Calculated properties

Compound & Symmetry & Case & Method & Remark & Result \\
\hline
Sr$_{2}$PdGe$_{2}$ & C2/m, No. 12 & - & r2SCAN+SOC & - & density of states within about 0.2 eV of the Fermi energy 0.508 states/eV per atom \\
Nb$_{5}$In(110) surface & P4/mmm, No. 123 & 7.2 Å film & DFT-PBEsol & - & density of states within about 0.2 eV of the Fermi energy 1.361 states/eV per atom \\
V$_{5}$W$_{4}$Cr(110) surface & P4/mmm, No. 123 & 4.3 Å film & DFT-r2SCAN & - & density of states within about 0.2 eV of the Fermi energy 1.448 states/eV per atom \\
Ti2Sn & - & (10-10) film, about 8 Å thick, with Pb for the outermost Sn & DFT-r2SCAN & - & density of states within about 0.2 eV of the Fermi energy 1.018 states/eV per atom \\
HfZr$_{2}$MoC$_{4}$(010) surface & C2/m, No. 12 & 4.8 Å film & DFT-r2SCAN & - & density of states within about 0.2 eV of the Fermi energy 0.372 states/eV per atom \\
Ta$_{5}$Cr(100) surface & Cmmm, No. 65 & 9.2 Å film & DFT-r2SCAN & - & density of states within about 0.2 eV of the Fermi energy 1.129 states/eV per atom \\
Hf2NiCu3Ga2 & P3m1 & (11-20) surface, 8.2 Å film & DFT-HSE06 & - & density of states within about 0.2 eV of the Fermi energy 0.537 states/eV per atom \\
Rh$_{2}$NiAl$_{4}$ & R$\bar{3}$m, No. 166 & - & DFT-HSE06 & - & density of states within about 0.2 eV of the Fermi energy 0.227 states/eV per atom \\
SrZnGa$_{2}$(001) surface & Cmcm, No. 63 & 10.1 Å film & rev-vdW-DF2 & - & density of states within about 0.2 eV of the Fermi energy 0.697 states/eV per atom \\
HfCuGe$_{2}$(100) surface & P4/nmm, No. 129 & 9.4 Å film & DFT-r2SCAN & - & density of states within about 0.2 eV of the Fermi energy 0.469 states/eV per atom \\
BaSr$_{2}$RhO$_{5}$ & Immm, No. 71 & - & r2SCAN-L & - & density of states within about 0.2 eV of the Fermi energy 0.518 states/eV per atom; spin polarization ratio near the Fermi energy -6.12 %; max. atomic spin moment m$_{s}$ 0.151 Bohr magnetons \\
CaRh$_{2}$GeP(100) surface & I4mm, No. 107 & 10.1 Å film & DFT-r2SCAN & - & density of states within about 0.2 eV of the Fermi energy 0.499 states/eV per atom \\
Pd2AsTe & - & (11-20) film, about 8 Å thick & DFT (LDA) & - & density of states within about 0.2 eV of the Fermi energy 0.474 states/eV per atom \\
ScZr$_{8}$(10$\bar{1}$0) surface & P6/mmm, No. 191 & 7.4 Å film & r2SCAN+SOC & - & density of states within about 0.2 eV of the Fermi energy 1.654 states/eV per atom \\
CsCl-type zirconium cobalt & - & - & MVS & not the ground state & density of states within about 0.2 eV of the Fermi energy 0.597 states/eV per atom; average electron speed at the Fermi level 4.805 10⁵ m/s; spin polarization ratio near the Fermi energy 67.42 %; max. atomic spin moment m$_{s}$ 1.479 Bohr magnetons \\
Sn$_{4}$BiTe$_{5}$(110) surface & I4/m, No. 87 & 7.0 Å film & DFT (LDA) & - & density of states within about 0.2 eV of the Fermi energy 0.402 states/eV per atom \\